First-principles data

r²SCAN run on SrMoO4 in C2/c finished: static relative permittivity = 10.6 [expt.: SrMoO4 (I41/a): static permittivity 9.49 (ceramic, microwave frequency)]
HSE06 run on W3N in P6_322, with the lattice vectors of Ti3N finished: calculated band gap Eg = 0.00 eV